{"formula": "low-density amorphous InGaZnO4 (4.75 g/cm³)", "case": "O atom (bonded to 1 Ga and 2 Zn at 1.76 to 1.97 Å), quenched structure 5, no defects", "xc": "LAK on r2SCAN geometries", "remark": "such values missed their lab check; a learned potential made the glass; the sign means little, as η is near 1", "C_Q (e²qQ/h) of ¹⁷O [MHz]": 4.39}